Simulation summary

Compound & Symmetry & System & Functional & Remark & Result \\
\hline
CuRb5Sb2 & R-3m & - & PET-OMat-S+D3(BJ) (machine-learned potential) & - & lowest zone-center optical phonon frequency (negative if imaginary) 33.96 cm-1 \\
CuGe2RuSr & I-4m2 & - & MACE-MPA-0 (machine-learned potential) & - & elastic stiffness c44 44.80 GPa; Poisson's ratio (Voigt–Reuss–Hill average) 0.273; polycrystalline longitudinal elastic wave velocity vl 4.035 km s⁻¹; shear sound speed (polycrystalline) 2.256 km s⁻¹; Debye temperature (elastic) 278.7 K \\
Li2LuSe4Y & P2/m & - & PET-MAD-S 1.6 (machine-learned potential) & - & lowest zone-center optical phonon frequency (negative if imaginary) 64.22 cm-1 \\
CdPb3S4 & R3m & at 0.5 GPa & GGA-PBEsol & - & lowest zone-center optical phonon frequency (negative if imaginary) -25.53 cm-1 \\
La2NSnY & P4/mmm & - & SCAN & - & calculated energy gap 0.00 eV \\
F5Li2MoO & Cm & - & r²SCAN & - & lowest zone-center optical phonon frequency (negative if imaginary) 171.5 cm-1 \\
NbHfTaC3 & Imm2 & - & GGA-PBEsol & without LO-TO splitting & highest phonon wavenumber at q = 0 (without LO–TO splitting) 649 cm-1 \\
Cu2GeMgTe4 & I-42m & P = 8 GPa & HSE & - & atomic volume 25.3 A^3/atom \\